First-principles data

compound, symmetry, system, theory, remark, result
β-Si3N4, P63/m, "interstitial Ta, charge +3, spin 1, about S6 symmetry, nucleus: Si with 4 N at 1.72 to 1.75 Å, 4.55 Å from the atom with the most spin, mean of 6 alike", PBEsol on HSE06 geometries, -, ∫(ρ↑ − ρ↓) dV over the atom's Voronoi cell 0.002 electrons
clean GaAs(110) surface with an adsorbed Ag_3 cluster, -, "lowest form found, unreacted with the surface", rev-vdW-DF2, the same calculation in r2SCAN+rVV10 missed its lab check; the program warned about an electronic state, "binding energy per atom relative to isolated adatoms (positive = bound) 0.42 eV; dissociation energy for loss of one atom as an isolated adatom 0.41 eV; energy per metal atom referenced to the bulk phase of the metal 0.73 eV; average binding energy per atom of the supported cluster, free-atom reference (positive = bound) 2.04 eV"
bare amorphous InGaZnO4, -, "Cl atom (in CH3AlCl; bonded to Al) of reacted AlMe2Cl (split into CH3AlCl (on O) and CH3 (on O)), coverage 0.86 per nm²", HSE06 ΔSCF on r2SCAN+rVV10 geometries, "its lab check passed, but had no case like this; one small patch, and a learned potential made the glass; other products may be lower", "Cl 2p3/2 binding energy (referenced to the vacuum level of the adsorbate-free surface, calibrated to one measured line) 204.67 eV"
NH-for-S substitution in a free-standing octahedral (1T) SnS2 monolayer, -, -, HSE06 hybrid DFT, "a lower bound, as the guest's own compounds aren't counted; not checked against measurements", "neutral-defect formation energy (tin-rich, N from gaseous N2, H from gaseous H2) -0.23 eV; neutral-defect formation energy (sulfur-rich, N from gaseous N2, H from gaseous H2) 0.45 eV"
a shorted capacitor of wurtzite AlN (0001) between Ti-ended TiN(111) electrodes, -, "16 cation planes thick, rock-salt TiN strained to fit the film, abrupt single-domain model", HSE06 band edges on the r2SCAN+rVV10 line-up, this method missed its lab check; sensitive to spin, n-type SBH (polarization away from the interface) 2.21 eV; electron Schottky barrier height with polarization pointing toward the interface 2.59 eV; Φ_p (P pointing away from the interface) 3.47 eV; hole barrier Φ_h at the interface with positive bound polarization charge 3.09 eV
abstraction AlCl3(g) + CH3(g) → AlCl2(g) + CH3Cl(g), -, -, ωB97X-D3(BJ), -, first reactant's reacting Al–Cl bond length 2.07 angstrom; Mayer bond order in reactant 1 of the Al–Cl bond involved in the reaction 1.27; Hirshfeld charge q_Al in reactant 1 0.54 e
bare W(110), -, "N atom (in C8H22MoN4; bonded to 2 C and Mo, and to W of the surface; N-C 1.45 to 1.47 Å, N-Mo 2.20 Å, N-surface W 2.12 Å) of reacted Mo(NMe2)4 (split into C8H22MoN4 (on W) and 2 × H (on W)), coverage 0.88 per nm²", r2SCAN ΔSCF on r2SCAN+rVV10 geometries, not checked against measurements; other products may be lower, "core-level N 1s binding-energy shift (relative to N bonded to 2 C and Mo in gaseous Mo(NMe2)4, after adding the adsorbate-free surface's work function) 0.48 eV; initial-state part of the N 1s shift (relative to N bonded to 2 C and Mo in gaseous Mo(NMe2)4, after adding the adsorbate-free surface's work function) 2.79 eV; final-state (screening) part of the N 1s shift (relative to N bonded to 2 C and Mo in gaseous Mo(NMe2)4, after adding the adsorbate-free surface's work function) -2.31 eV"
"initially bare c-TaN(100), with 1.3 N per nm² each exchanged for 3 Cl", -, 0.77 nm² cell, r2SCAN+rVV10, from a provisional projection; r2SCAN+rVV10's magnetism here may be an artefact; the starting surface has a lower form, "arithmetic mean of the Cl-Ta ICOHP over added Cl atoms bonded to 1 Ta -5.02 eV; mean ICOBI per Cl–Ta bond, added Cl with 1 Ta neighbors 0.79"
"α-Al2O3(0001) (hydroxylated, 15.3 μ-OH/nm²)", -, "ordered monolayer of the silanetriol C2H8O3Si (O-H* + R-Si(OH)3 → O-Si(OH)2R* + H2O, R = ethyl), 5.11 molecules per nm², 1 per cell", BEEF-vdW on rev-vdW-DF2 geometries, not checked against measurements; the silanes aren't cross-linked, monolayer formation energy per molecule from the uncoated substrate and the vapor (negative values favorable) 0.51 eV
otherwise H-covered Si(110), -, "reaction SiH2Cl2(g) → SiHCl2* + H* (dissociative adsorption) at two bonded surface atoms (bare Si and bare Si), 1.25 nm² cell", r2SCAN+rVV10, -, "change in activation energy on including ZPE, with the adsorbed state as the initial state 0.00 eV; zero-point energy correction to the transition-state energy relative to the separated reactants 0.00 eV; change in zero-point energy on adsorption, before reaction 0.00 eV; zero-point vibrational energy (ZPVE) correction to the reaction energy of the product relative to the separated reactants 0.04 eV"
excess Ag atom in non-crystalline As2Se3, -, mean over cells' lowest sites, HSE06 on r2SCAN geometries, not checked against measurements; a learned potential made the glass; the guest binds to a flaw of the glass in some cells, (+/-) defect level above the top of the valence band 1.00 eV
"Ta/1H-MoSe2 monolayer with one upper-face Se monovacancy (one Ta atom, no substrate)", -, -, HSE06+rVV10 on r2SCAN+rVV10 geometries, the same calculation in r2SCAN+rVV10 missed its lab check; the path crosses beside the opening, "energy at the top of the pass-through barrier, relative to the atom far from the sheet -2.23 eV; transition-state energy for passing through the sheet, relative to an adatom on the pristine sheet 0.16 eV"
monoclinic Ga2O3, -, "P_Ga, charge +2, on the Ga site with 4 O at 1.84 to 1.87 Å, atom: O with 1 P at 1.57 Å and 2 Ga at 1.95 to 2.22 Å, 1.6 Å from the defect", r2SCAN ΔSCF, such values missed their lab check, oxygen 1s core-electron binding energy minus its value at the same site in the defect-free lattice 2.26 eV; O 1s XPS chemical shift vs. the mean of all oxygen sites in the defect-free crystal 2.38 eV; O 1s initial-state CLS vs. the equivalent site in defect-free bulk 1.91 eV; screening contribution to the O 1s binding-energy shift with respect to the corresponding site in the pristine crystal 0.35 eV
"acidic B–O hydrolysis (cluster: B(OH)2-OB(OH)2, model for: B2O3, etchant: aq. H3O⁺)", -, "3 further explicit waters, etchant at 1 mol/L, an alternative to the lowest path found, associative path", PBE0-D3(BJ)/SMD//B3LYP-D4, "this method missed its lab check; probably too high, as the hydronium must stay beside the bond", Gibbs energy of activation at 25 °C taken as the largest increase from the reactants or any preceding minimum 69.7 kJ mol⁻¹
gas-phase dissociative ionization e⁻ + AlMe(tBu) → Al(tBu)⁺ + CH3 + 2 e⁻, -, -, r2SCAN-D4//ωB97X-D3(BJ), not checked against measurements, thermochemical threshold E_th(0 K) 8.81 eV
"layered hexagonal GaN alloyed with Sc (25% of the cation sublattice), flat layers imposed", -, "clamped to the wurtzite phase's (0001) plane at -1% biaxial strain, one quasi-random Ga36Sc12N48 cell", HSE06 on r2SCAN+rVV10 geometries, not checked against measurements, "top of the valence band relative to that in the wurtzite film after aligning at the anion sites 0.70 eV; conduction band minimum relative to that of the wurtzite film, aligned at the anions 0.24 eV"
RuO(acac)/Ru(10-11), -, acac: acetylacetonate, optB88-vdW//rev-vdW-DF2, the same calculation in rev-vdW-DF2 missed its lab check, "formation energy taking Ru(s), CH4(g), H2O(g) and H2(g) as the reference states 3.38 eV"
Mo(OH)(g) + e⁻ → Mo(g) + OH⁻(g), -, -, B2GP-PLYP-D3(BJ)//ωB97X-D3(BJ), not checked against measurements, thermochemical threshold E_th(0 K) 1.91 eV
SiH2F* dissociation into SiH2* and F* on the Si-terminated C49-TiSi2(021) surface (a < c < b), -, -, optB88-vdW//rev-vdW-DF2, the same calculation in rev-vdW-DF2 missed its lab check, forward activation barrier from the adsorbed reactant 0.85 eV
free-standing α-PbO2-type (Pbcn) SnO2(110) slab with 4 cation layers, -, "indexed on a 4.7 × 5.7 × 5.2 Å cell, bare", r2SCAN+rVV10, not checked against measurements, "mean cation Bader charge Q_B in cation layer 1 from the surface, averaged over the upper and lower faces 2.52 e; mean cation Bader charge Q_B in cation layer 2 from the surface, averaged over the upper and lower faces 2.60 e"
SiH(CH3)3 on the (110) surface of molybdenum, -, -, r2SCAN+rVV10//rev-vdW-DF2, "the same calculation in rev-vdW-DF2 missed its lab check on binding energies; some starts fell apart, so it may be short-lived", "ΔG of adsorption at 200 °C and a pressure of 10 Pa, harmonic adsorbate model 0.58 eV; ΔG of adsorption at 300 °C and a pressure of 10 Pa, harmonic adsorbate model 0.81 eV; ΔG of adsorption at 400 °C and a pressure of 10 Pa, harmonic adsorbate model 1.03 eV"
CW, P-6m2, "vacancy-mediated Mg diffusion, on W's site, paired with a vacancy of W", PBEsol on r2SCAN geometries, not checked against measurements; activation energies built on it missed their lab check, "activation energy for migration within the (001) plane 3.45 eV; upper bound on the migration barrier for three-dimensional diffusion 4.09 eV; maximum saddle-point energy of the dopant-moving jumps, with the lowest dopant–vacancy pair as zero 1.20 eV"
a shorted capacitor of wurtzite Al0.75Sc0.25N (0001) between Zr(0001) electrodes, -, "8 cation planes thick, ordered alloy with zigzag chains of the rarer cation, hcp Zr strained to fit the film, single domain", RPBE on r2SCAN+rVV10 geometries, the same calculation in HSE06 missed its lab check; an interface reacted, n-type SBH (polarization away from the interface) 0.74 eV; electron Schottky barrier height with polarization pointing toward the interface 1.58 eV; Φ_p (P pointing away from the interface) 3.08 eV; hole barrier Φ_h at the interface with positive bound polarization charge 2.24 eV
NiSi, Pnma, vanadium substituting for Si, DFT (PBEsol), not checked against measurements; it's magnetic in only some functionals, "relative formation energy of V (most stable site = 0) under extreme Ni-rich conditions, at which a native defect forms at no energy cost 0.00 eV; relative formation energy of V (most stable site = 0) under extreme Si-rich conditions, at which a native defect forms at no energy cost 3.43 eV; formation energy relative to the most stable V site, at the midpoint of the chemical potential range 1.36 eV"
SiO2 film on the Si(110) substrate, -, "interstitial H (charge +1; 3.0 Å into the amorphous SiO2 from the interface; nearest its centre are H at 0.0 Å, O at 1.0 Å and O at 1.8 Å) in a stack", PBEsol on HSE06 geometries, atoms' shifts narrowly missed their lab check; one small model of the interface, "defect-induced O 1s BE shift in the initial-state approximation (one atom, 3.3 Å from the defect center) 0.91 eV; defect-induced Si 2p BE shift in the initial-state approximation (one atom, 3.3 Å from the defect center) 0.58 eV; defect-induced O 1s BE shift in the initial-state approximation (one atom, 3.4 Å from the defect center) 1.08 eV; defect-induced O 1s BE shift in the initial-state approximation (one atom, 3.5 Å from the defect center) 0.97 eV"
bare Si(001)-2×1 surface with one C atom occupying the closest equivalent top-layer position that has no bond to the site, -, "reaction AsH3(g) → AsH2* + H* (dissociative adsorption) at the two atoms of one dimer (bare Si and bare Si), 2.36 nm² cell", transition-state theory on HSE06-D3(BJ)//r2SCAN+rVV10, r2SCAN+rVV10 missed its lab check on barriers, "log10 of the rate in s⁻¹ per unoccupied site for gas-phase reactant at 1 Torr crossing the barrier at 1000 °C 4.4; log10 k (s⁻¹) for barrier crossing from the adsorbed state, 400 °C 8.2; log10 k (s⁻¹) for barrier crossing from the adsorbed state, 600 °C 9.2; log10 k (s⁻¹) for barrier crossing from the adsorbed state, 800 °C 9.9; log10 k (s⁻¹) for barrier crossing from the adsorbed state, 1000 °C 10.4"
reaction Hf(N(CH3)2)2N* + H* → Hf(N(CH3)2)N* + HN(CH3)2* on Hf/N-terminated HfN(100), -, -, harmonic transition-state theory on rev-vdW-DF2, "this method missed its lab check on barriers; the program warned about an electronic state; the saddle is only one stage's, and another may be higher; a much lower path may exist; DFT didn't follow the whole path", "log10 k_fwd (s⁻¹ per site, unit coverages) at 200 °C -12.9; log10 k_fwd (s⁻¹ per site, unit coverages) at 300 °C -8.3; log10 k_fwd (s⁻¹ per site, unit coverages) at 400 °C -5.2; lg(k_rev/s⁻¹) at 300 °C, site-normalised, unit coverages 5.7"
CTa2, P-3m1, "Si_C, rich limits set by the pure elements or spontaneous vacancies, ignoring other compounds", PBEsol on r2SCAN geometries, not checked against measurements, "defect formation energy of dissolved Si, Ta-rich chemical potentials, bulk Si reference 1.98 eV; defect formation energy of dissolved Si, C-rich chemical potentials, bulk Si reference 3.98 eV"
oxidation of the germanium model compound Ge(GeH3)2F–GeH3 at its Ge–Ge bond with AcOOH in water, -, "3 further explicit waters, etchant at 1 mol/L, one-step oxidation", ωB97M-V/SMD//B3LYP-D4, "this method missed its lab check; probably too high, as this functional overestimates saddles with a long O-O bond", "Gibbs energy of the transition state relative to the separated reactants (3 Ge-O bonds form, Ge-Ge breaks, O-O breaks and H transfer, 25 °C) 128.0 kJ/mol"
"AlN(0001), with NH2 on three in four of the top Al atoms and NH3 on the rest", -, "bis(acetylacetonato)dicarbonylruthenium adsorbed, 1.00 nm² cell", transition-state theory on rev-vdW-DF2//r2SCAN+rVV10, not checked against measurements; crowded by its periodic images; the polar slab has an unscreened field, base-10 logarithm of the rate constant for desorption of the intact molecule in s⁻¹ at 150 °C 12.8
gaseous HfCl2(OMe)⁻, -, "singlet, anion of: dichloro(methoxo)hafnium", ωB97X-D3(BJ), -, vibrational zero-point energy 1.160 eV; lowest harmonic vibrational frequency 31 cm⁻¹; max. harmonic vib. freq. 3058 cm⁻¹
MoP, P-6m2, "freestanding NW (wire axis ∥ [0001], D = 0.76 nm), 10 atoms per repeat, as Mo5P5, 300 K, current along the wire", r2SCAN meta-GGA, "not checked against measurements; magnetic here, unlike the bulk, perhaps spuriously; functionals differ widely on its moments; another spin state competes", Sharvin conductance 3.36 G₀; ballistic conductance per unit cross-sectional area 0.574 ×10¹⁵ S/m²; ballistic conductance per unit area normalised by its bulk value 0.781; (σ/τ)/(σ/τ)_bulk at equal constant τ 0.576; majority-spin fraction of the ballistic conductance 55 %